First-principles data

compound  space group  system  method  remark  isotropic ²⁹Si hyperfine coupling a [MHz]  axial ²⁹Si hyperfine coupling b (A∥ = a + 2b) [MHz]
Si  -  Ti interstitial defect, charge +1, spin 3/2, about Td symmetry, nucleus: Si with 4 Si at 2.36 Å, 6.1 Å from the atom with the most spin, mean of 24 alike  HSE06  the isotropic part lacks core polarization  -1.69  -0.19
quartz (SiO2)  P3221, #154  substitutional As on the Si site complexed with substitutional B on the Si site, charge +1, spin 1/2, about C1 symmetry, nucleus: Si with 4 O at 1.60 to 1.65 Å, 3.32 Å from the atom with the most spin  HSE06  HSE06, which gave the structure, may spread the hole too far; the isotropic part lacks core polarization  13.0  -0.52
β-Si3N4  -  substitutional C on the N site complexed with substitutional C on the Si site, charge +2, spin 1/2, on the N site with 3 Si at a mean 1.73 Å, about Cs symmetry, nucleus: Si with 4 N at 1.71 to 1.80 Å, 4.1 Å from the atom with the most spin, mean of 2 alike  PBEsol on HSE06 geometries  the isotropic part lacks core polarization  -12.9  -1.41
4H-SiC  -  H interstitial defect complexed with a H interstitial defect, 4H polytype, charge -1, spin 1/2, about C1 symmetry, nucleus: Si with 1 H at 1.81 Å and 4 C at 1.89 to 1.94 Å, 3.88 Å from the atom with the most spin  r2SCAN on HSE06 geometries  this charge is never the stable one; the isotropic part lacks core polarization  -69.8  -4.64